{"compound": "HF-mediated Si–N bond cleavage in the Si(OH)₃-NHSiH₃ cluster model of SiN_x in water", "system": "associative path, 1 extra explicit water, 1 M etchant", "method": "r2SCAN-D4/SMD//B3LYP-D4", "remark": "this method missed its lab check; the change with temperature is unreliable; ωB97M-V's Si-N barriers are far below those from measured etch rates", "log10 of the Eyring rate per bond in s⁻¹ (80 °C, 1 mol/L of etchant)": 3.3}
{"compound": "the aqueous cleavage of the Si-O bond of Si(C6H5)(OH)2-OSiH3 (a cluster model of a low-k film or a silane's monolayer) by F⁻", "system": "3 further explicit waters, etchant at 1 mol/L, associative path", "method": "PBE0-D3(BJ)/SMD//B3LYP-D4", "remark": "this method missed its lab check; the change with temperature is unreliable", "log10 of the Eyring rate per bond in s⁻¹ (80 °C, 1 mol/L of etchant)": 1.9}
{"compound": "the aqueous oxidation of the Si-H bond of Si(SiH3)(OH)2-H (a cluster model of silicon) by ClO⁻", "system": "3 further explicit waters, etchant at 1 mol/L, multistep oxidation", "method": "PBE0-D3(BJ)/SMD//B3LYP-D4", "remark": "this method missed its lab check; the change with temperature is unreliable; only the oxidant's O transfer was searched, and its Cl transfer may be much faster", "log10 of the Eyring rate per bond in s⁻¹ (80 °C, 1 mol/L of etchant)": 3.2}
{"compound": "oxidation of the Si-Si bond in the Si(OH)₃-Si(OH)₃ cluster (a model for silicon) by H₂O₂ in aqueous medium", "system": "stepwise oxidation mechanism, 3 additional explicit waters, etchant concentration 1 mol/L", "method": "ωB97M-V/C-PCM//B3LYP-D4", "remark": "this method missed its lab check; the change with temperature is unreliable", "log10 of the Eyring rate per bond in s⁻¹ (80 °C, 1 mol/L of etchant)": -2.0}
{"compound": "Si–Si bond rupture in aqueous medium with OH⁻ as the etching species (silicon represented by the cluster SiH₂(SiH₃)–SiH₃)", "system": "2 additional explicit water molecules, 1 M etchant, associative mechanism", "method": "ωB97M-V/C-PCM//B3LYP-D4", "remark": "this method missed its lab check; the change with temperature is unreliable", "log10 of the Eyring rate per bond in s⁻¹ (80 °C, 1 mol/L of etchant)": 6.1}
{"compound": "aqueous-phase silicon–germanium bond oxidation of SiH(OH)₂-GeH₃ (a model cluster for SiGe) with H₂O₂ as the oxidant and F⁻ present", "system": "+3 explicit H2O, [preassociated etchant] = 1 M, stepwise oxidation", "method": "r2SCAN-D4/SMD//B3LYP-D4", "remark": "this method missed its lab check; the change with temperature is unreliable; ωB97M-V's barriers for Ge and SiGe are far above those from measured etch rates", "log10 of the Eyring rate per bond in s⁻¹ (80 °C, 1 mol/L of preassociated etchant)": 6.7}
{"compound": "wet-etch step in which H₃PO₄ in water breaks the Al-N bond of the AlN cluster model AlCl₂(H₂O)-NH₂", "system": "3 additional explicit H₂O, etchant at 1 mol L⁻¹, path starting with binding of the new group at the metal center", "method": "PBE0-D3(BJ)/SMD//B3LYP-D4", "remark": "this method missed its lab check; the change with temperature is unreliable; the metal has fewer neighbors than in many solids, so may react far more easily than its film; the metal may hold too few waters; ωB97M-V's barriers on metals are below measured ones", "log10 of the Eyring rate per bond in s⁻¹ (80 °C, 1 mol/L of etchant)": 3.5, "log10 of the Eyring rate per bond in s⁻¹ (160 °C, 1 mol/L of etchant)": 5.2}
{"compound": "reaction of the OH⁻ anion with Cd(OH)(H₂O)₂–SH (model compound for CdS) that cleaves the Cd–S linkage in water", "system": "1 M etchant, +3 explicit H2O, hydrolytic cleavage", "method": "PBE0-D3(BJ)/SMD//B3LYP-D4", "remark": "this method missed its lab check; the change with temperature is unreliable; the metal has fewer neighbors than in many solids, so may react far more easily than its film; the metal may hold too few waters; ωB97M-V's barriers on metals are below measured ones", "log10 of the Eyring rate per bond in s⁻¹ (80 °C, 1 mol/L of etchant)": 3.8}
{"compound": "the aqueous cleavage of the Si-H bond of Si(SiH3)F2-H (a cluster model of silicon) by NH2O⁻", "system": "3 further explicit waters, etchant at 1 mol/L, associative path", "method": "PBE0-D3(BJ)/SMD//B3LYP-D4", "remark": "this method missed its lab check; the change with temperature is unreliable", "log10 of the Eyring rate per bond in s⁻¹ (80 °C, 1 mol/L of etchant)": 4.9}
{"compound": "aqueous cleavage of the Si-Sb bond of Si(OH)3-SbH2 (a cluster model of antimony-doped silicon) by water", "system": "associative mechanism, in pure water, 3 extra water molecules treated explicitly", "method": "LC-ωPBE-D3(BJ)/SMD//B3LYP-D4", "remark": "this method missed its lab check; the change with temperature is unreliable", "log10 of the Eyring rate per bond in s⁻¹ (80 °C, in pure water)": 1.4, "log10 of the Eyring rate per bond in s⁻¹ (160 °C, in pure water)": 2.0}
{"compound": "wet-etch step in which HF in water breaks the Sc-O bond of the Sc₂O₃ cluster model ScF₂(H₂O)-OSc(OH)₂(H₂O)", "system": "3 additional explicit H₂O, etchant at 1 mol L⁻¹, path starting with binding of the new group at the metal center", "method": "r2SCAN-D4/SMD//B3LYP-D4", "remark": "this method missed its lab check; the change with temperature is unreliable; the metal has fewer neighbors than in many solids, so may react far more easily than its film; the metal may hold too few waters; ωB97M-V's barriers on metals are below measured ones; forms with a further bridge, which can be much lower, were left out", "log10 of the Eyring rate per bond in s⁻¹ (80 °C, 1 mol/L of etchant)": 7.1}
{"compound": "the aqueous cleavage of the Si-O bond of Si(C(CH3)3)(CH3)2-OSiH3 (a cluster model of a silylated oxide or low-k film) by OH⁻", "system": "3 further explicit waters, etchant at 1 mol/L, associative path", "method": "ωB97M-V/C-PCM//B3LYP-D4", "remark": "this method missed its lab check; the change with temperature is unreliable", "log10 of the Eyring rate per bond in s⁻¹ (80 °C, 1 mol/L of etchant)": -1.8}
{"compound": "rupture of the silicon–oxygen bond of SiF₃–OB(OH)₂, a molecular model of borosilicate glass, through H₃O⁺-mediated acid hydrolysis in water", "system": "3 additional explicit water molecules, 1 M etchant, associative mechanism", "method": "LC-ωPBE-D3(BJ)/SMD//B3LYP-D4", "remark": "this method missed its lab check; the change with temperature is unreliable; probably too high, as the hydronium must stay beside the bond", "log10 of the Eyring rate per bond in s⁻¹ (80 °C, 1 mol/L of etchant)": 1.6, "log10 of the Eyring rate per bond in s⁻¹ (160 °C, 1 mol/L of etchant)": 1.7}
{"compound": "the aqueous cleavage of the Sn-N bond of Sn(OH)3-NHSn(OH)3 (a cluster model of the oxidised surface of a nitride of Sn) by HF", "system": "3 further explicit waters, etchant at 1 mol/L, a path on which the metal first binds the new group", "method": "PBE0-D3(BJ)/SMD//B3LYP-D4", "remark": "this method missed its lab check; the change with temperature is unreliable; the metal has fewer neighbors than in many solids, so may react far more easily than its film; the metal may hold too few waters; ωB97M-V's barriers on metals are below measured ones; forms with a further bridge, which can be much lower, were left out", "log10 of the Eyring rate per bond in s⁻¹ (80 °C, 1 mol/L of etchant)": 2.7}
{"compound": "the aqueous cleavage of the Hf-O bond of Hf(OH)3-OY(OH)2(H2O) (a cluster model of doped or mixed HfO2) by water", "system": "3 further explicit waters, in pure water, hydrolysis", "method": "r2SCAN-D4/SMD//B3LYP-D4", "remark": "this method missed its lab check; the change with temperature is unreliable; the metal has fewer neighbors than in many solids, so may react far more easily than its film; the metal may hold too few waters; ωB97M-V's barriers on metals are below measured ones; forms with a further bridge, which can be much lower, were left out", "log10 of the Eyring rate per bond in s⁻¹ (80 °C, in pure water)": 6.2, "log10 of the Eyring rate per bond in s⁻¹ (160 °C, in pure water)": 7.6}
{"compound": "Si–Si bond rupture on H₂O attack in aqueous medium (silicon represented by the cluster Si(SiH₃)(OH)₂–SiH₃)", "system": "no further explicit waters, etchant at 1 mol/L, direct path with no adduct", "method": "r2SCAN-D4/SMD//B3LYP-D4", "remark": "this method missed its lab check; the change with temperature is unreliable", "log10 of the Eyring rate per bond in s⁻¹ (80 °C, in pure water)": -7.9, "log10 of the Eyring rate per bond in s⁻¹ (160 °C, in pure water)": -4.9}
{"compound": "Ge–H bond oxidation in Ge(GeH₃)F₂-H (germanium cluster model) by aqueous peracetic acid (PAA)", "system": "stepwise oxidation mechanism, 3 additional explicit waters, etchant concentration 1 mol/L", "method": "r2SCAN-D4/SMD//B3LYP-D4", "remark": "this method missed its lab check; the change with temperature is unreliable; ωB97M-V's barriers for Ge and SiGe are far above those from measured etch rates", "log10 of the Eyring rate per bond in s⁻¹ (80 °C, 1 mol/L of etchant)": 1.2}
{"compound": "aqueous-phase peracetic acid oxidation of the Si-Ge bond in a Si(OH)₃-Ge(SiH₃)₃ cluster representing SiGe", "system": "stepwise oxidation mechanism, 3 additional explicit waters, etchant concentration 1 mol/L", "method": "LC-ωPBE-D3(BJ)/SMD//B3LYP-D4", "remark": "this method missed its lab check; the change with temperature is unreliable; ωB97M-V's barriers for Ge and SiGe are far above those from measured etch rates", "log10 of the Eyring rate per bond in s⁻¹ (80 °C, 1 mol/L of etchant)": -2.2}
{"compound": "wet-etch step in which H₃PO₄ in water breaks the In-N bond of the InN cluster model InF₂(H₂O)-NHIn(OH)₂(H₂O)", "system": "3 additional explicit H₂O, etchant at 1 mol L⁻¹, path starting with binding of the new group at the metal center", "method": "ωB97M-V/C-PCM//B3LYP-D4", "remark": "this method missed its lab check; the change with temperature is unreliable; the metal has fewer neighbors than in many solids, so may react far more easily than its film; the metal may hold too few waters; ωB97M-V's barriers on metals are below measured ones; forms with a further bridge, which can be much lower, were left out", "log10 of the Eyring rate per bond in s⁻¹ (80 °C, 1 mol/L of etchant)": -1.6, "log10 of the Eyring rate per bond in s⁻¹ (160 °C, 1 mol/L of etchant)": 0.8}
{"compound": "the aqueous oxidation of the Ge-H bond of GeH3-H by H2O2 with NH3", "system": "3 further explicit waters, etchant at 1 mol/L, its parts already together, one-step oxidation", "method": "ωB97M-V/C-PCM//B3LYP-D4", "remark": "this method missed its lab check; the change with temperature is unreliable; B3LYP-D4 and ωB97M-V disagree, so the saddle may be misplaced; probably too high, as this functional overestimates saddles with a long O-O bond; ωB97M-V's barriers for Ge and SiGe are far above those from measured etch rates", "log10 of the Eyring rate per bond in s⁻¹ (80 °C, 1 mol/L of preassociated etchant)": -14.8}
{"compound": "H₃O⁺-mediated Si–O bond hydrolysis in Si(OSiH₃)(OH)₂–OH (SiO₂ cluster model) in aqueous solution", "system": "3 additional explicit water molecules, 1 M etchant, associative mechanism", "method": "PBE0-D3(BJ)/SMD//B3LYP-D4", "remark": "this method missed its lab check; the change with temperature is unreliable; probably too high, as the hydronium must stay beside the bond", "log10 of the Eyring rate per bond in s⁻¹ (80 °C, 1 mol/L of etchant)": 0.9, "log10 of the Eyring rate per bond in s⁻¹ (160 °C, 1 mol/L of etchant)": 1.2}
{"compound": "aqueous cleavage of the Si-P bond of SiH2(OH)-PH2 (a cluster model of phosphorus-doped silicon) by HF with H3O⁺", "system": "3 extra explicit H2O, [preassociated etchant] = 1 M, associative mechanism", "method": "PBE0-D3(BJ)/SMD//B3LYP-D4", "remark": "this method missed its lab check; the change with temperature is unreliable", "log10 of the Eyring rate per bond in s⁻¹ (80 °C, 1 mol/L of preassociated etchant)": 3.8}
{"compound": "the aqueous cleavage of the Si-O bond of Si(OSiH3)F2-OSiH3 (a cluster model of SiO2) by F⁻", "system": "4 further explicit waters, etchant at 1 mol/L, associative path", "method": "ωB97M-V/C-PCM//B3LYP-D4", "remark": "this method missed its lab check; the change with temperature is unreliable", "log10 of the Eyring rate per bond in s⁻¹ (80 °C, 1 mol/L of etchant)": 4.9}
{"compound": "reaction of the OH⁻ anion with Si(OH)₃–Ge(GeH₃)₃ (model compound for SiGe) that cleaves the Si–Ge linkage in water", "system": "3 additional explicit water molecules, 1 M etchant, associative mechanism", "method": "r2SCAN-D4/SMD//B3LYP-D4", "remark": "this method missed its lab check; the change with temperature is unreliable; ωB97M-V's barriers for Ge and SiGe are far above those from measured etch rates", "log10 of the Eyring rate per bond in s⁻¹ (80 °C, 1 mol/L of etchant)": 4.6}